Simulation summary

Q: What does r²SCAN+D4 give for Hg2UO4 (P2/m)?
A: The electron effective mass is 6.00 mₑ.

Q: What does r²SCAN+rVV10 give for MgAgLuCl6 (P312, #149)?
A: The electron effective mass is 0.50 mₑ.

Q: What does r2SCAN give for rock-salt manganese(II) oxide?
A: The electron effective mass is 0.33 mₑ.

Q: What does r2SCAN give for ScCd2AsO6 (R-3, #148)?
A: The electron effective mass is 0.32 mₑ.

Q: What does r²SCAN+rVV10 give for rock-salt SrTe (Fm-3m)?
A: The electron effective mass is 0.36 mₑ.

Task: estimate the r2SCAN result for cubic sodium thioantimonate.
Answer: electron effective mass 1.04 mₑ

Task: estimate the r2SCAN result for Zn2Ge2SbP3 (C2, #5).
Answer: electron effective mass 0.20 mₑ

Q: What does r²SCAN+rVV10 give for NaAg3Br4 (Pm-3m)?
A: The electron effective mass is 0.23 mₑ.